Q: What does r2SCAN+rVV10 give for Bi1 Cl6 Cs1 Hg1 (space group P312, #149)?
A: The electrons per atom (filled shells, Cs 5p) is 6.0, the band centre from the valence band top (filled shells, Cs 5p) is -6.09 eV, the electrons per atom (filled shells, Bi 6s) is 2.0, the band centre from the valence band top (filled shells, Bi 6s) is -8.59 eV, the electrons per atom (filled shells, Bi 6p) is 1.8 and the electrons per atom (filled shells, Hg 5d) is 10.

Task: estimate the DFT (r2SCAN) result for Au1 Pd1 Si2 Y1 (space group I-4m2, #119).
Answer: mean Bader basin volume (Y) 15.4 Å³, mean Bader basin volume (Pd) 18.8 Å³, mean Bader basin volume (Au) 21.9 Å³ and mean Bader basin volume (Si) 15.9 Å³

Q: What does DFT (r2SCAN) give for Mn8 Si1 Zr3 (space group Cm, #8)?
A: The resistivity times mean free path along worst axis is 81.2 ×10⁻¹⁶ Ω m².

Q: What does DFT (r2SCAN) give for Lu2 Mn1 S4 (space group Fd-3m, #227)?
A: The shear modulus is 28.9 GPa, the Young's modulus is 76.3 GPa, the Poisson ratio is 0.32, the density is 5.47 g/cm³, the hydrostatic bulk modulus is 70.9 GPa and the universal anisotropy index is 0.31.
When Lu2 Mn1 S4 (Fd-3m) is measured, the density is 5.44 g/cm³ (spinel).

Task: estimate the hybrid DFT (HSE06) result for VO2F (space group Cc).
Answer: theoretical band gap 3.35 eV

Task: estimate the r2SCAN+rVV10 result for Ag1 As1 B2 O6 (space group C2/c, #15).
Answer: mean Bader charge (Ag) 0.66 e, mean Bader charge (B) 2.45 e, mean Bader charge (As) 2.82 e and mean Bader charge (O) -1.40 e

Q: What does r2SCAN+U+rVV10 give for C8H8Cu3Na2O16 (space group P-1, #2)?
A: The nearest neighbours (H–C) is 1.10 Å, the nearest neighbours (C–O) is 1.24 Å, the nearest neighbours (Cu–O) is 1.94 Å and the nearest neighbours (Na–O) is 2.29 Å.

Q: What does DFT (r2SCAN) give for Cr2 Ni1 Rh1 (space group Pmmn, #59)?
A: The mean Bader basin volume (Cr) is 10.6 Å³, the mean Bader basin volume (Ni) is 12.6 Å³ and the mean Bader basin volume (Rh) is 16.9 Å³.

Q: What does DFT (r2SCAN) give for Al1 Fe1 Y4 (space group C2/m, #12) (remark: metallic, and in good metals electrons carry most of the heat)?
A: The bulk over shear modulus is 2.61, the longitudinal sound speed is 3.95 km/s, the transverse sound speed is 1.99 km/s, the mean sound speed is 2.23 km/s, the Debye temperature is 223 K and the minimum lattice thermal conductivity is 0.50 W/(m K).

Task: estimate the DFT (r2SCAN) result for W2NiPt8 (space group C2/m).
Answer: states at Fermi level with spin-orbit coupling 0.81 per eV per atom and cohesive energy with spin-orbit coupling 5.72 eV/atom

Q: What does DFT (r2SCAN) give for Al1 Pt1 Ta2 (space group Immm, #71)?
A: The unscreened plasma energy of free electrons is 5.76 eV, the least unscreened plasma energy over polarisations is 3.47 eV, the lowest plasmon is 21.03 eV, the plasmonic quality −ε1/ε2 at 633 nm is 0.10, the sunlight absorbed by an opaque piece is 39 % and the daylight through a 10 nm film is 23 %.

Q: What does DFT (r2SCAN) give for Ir1 O6 Rh2 (space group P42/mnm, #136)?
A: The nearest neighbours (Ir–O) is 1.93 Å and the nearest neighbours (Rh–O) is 1.96 Å.

Q: What does DFT (r2SCAN) give for F8 Rb2 Ru1 (space group C2/m, #12)?
A: The nearest neighbours (Ru–F) is 1.86 Å, the nearest neighbours (F–F) is 1.98 Å and the nearest neighbours (Rb–F) is 2.74 Å.

Q: What does DFT (r2SCAN) give for Al4 Y5 (space group P21/c, #14)?
A: The mean Bader basin volume (Y) is 19.1 Å³ and the mean Bader basin volume (Al) is 35.9 Å³.

Q: What does DFT (r2SCAN) give for Np1 S3 Sc1 (space group Cmcm, #63)?
A: The sizes of spin moments (with spin-orbit coupling, Np) is 3.46 μB.

Q: What does DFT (r2SCAN) give for Ir4 Sc5 Zn1 (space group P4/mmm, #123)?
A: The electrons per atom (filled shells, Sc 3d) is 1.9, the band centre from the Fermi level (filled shells, Sc 3d) is -2.74 eV, the electrons per atom (filled shells, Ir 5d) is 8.1, the band centre from the Fermi level (filled shells, Ir 5d) is -3.10 eV, the electrons per atom (filled shells, Zn 3d) is 9.9 and the band centre from the Fermi level (filled shells, Zn 3d) is -7.41 eV.

Task: estimate the r2SCAN+U result for Cu1 Fe4 Ni1 O8 (space group C2/m, #12).
Answer: volume 10.5 Å³/atom

Task: estimate the DFT (r2SCAN) result for Ga2 In2 Y5 (space group Cmce, #64).
Answer: formation energy -0.61 eV/atom

Q: What does DFT (r2SCAN) give for Co2 Ga1 Y6 (space group Immm, #71)?
A: The states at the Fermi level per eV per atom of its element (Y 4d) is 0.56, the states at the Fermi level per eV per atom of its element (Co 3d) is 0.69, the states at the Fermi level per eV per atom of its element (Ga 4s) is 0.022 and the states at the Fermi level per eV per atom of its element (Ga 4p) is 0.21.

Q: What does DFT (r2SCAN) give for Cs1 F4 Pb1 Tl1 (space group I4mm, #107)?
A: The energy above hull is 70 meV/atom, the cohesive energy is 3.70 eV/atom, the density is 6.24 g/cm³ and the formation energy with spin-orbit coupling is -2.325 eV/atom.

Q: What does DFT (r2SCAN) give for BaGeWO6 (space group P-31c)?
A: The elastic constant (C11) is 229 GPa, the elastic constant (C12) is 115 GPa, the elastic constant (C13) is 55.2 GPa, the elastic constant (C33) is 115 GPa, the elastic constant (C44) is 34.7 GPa and the elastic constant (C15) is 20.1 GPa.

Task: estimate the DFT (r2SCAN) result for Cu4 Hf1 Sc3 (space group R-3m, #166).
Answer: unscreened plasma energy of free electrons 4.49 eV, least unscreened plasma energy over polarisations 4.35 eV, lowest plasmon 13.33 eV, plasmonic quality −ε1/ε2 at 633 nm 0.19, sunlight absorbed by an opaque piece 43 % and daylight through a 10 nm film 46 %

Task: estimate the DFT (r2SCAN) result for Ba1 Ge2 Zn3 (space group C2/m, #12).
Answer: unscreened plasma energy of free electrons 3.00 eV, least unscreened plasma energy over polarisations 2.18 eV, lowest plasmon 12.04 eV, sunlight absorbed by an opaque piece 44 %, daylight through a 10 nm film 16 % and width of hyperbolic range 0.00 eV

Q: What does DFT (r2SCAN) give for Bi1 La1 Ni1 (space group F-43m, #216)?
A: The energy above hull is 115 meV/atom, the cohesive energy is 4.38 eV/atom, the density is 8.96 g/cm³ and the formation energy with spin-orbit coupling is -0.732 eV/atom.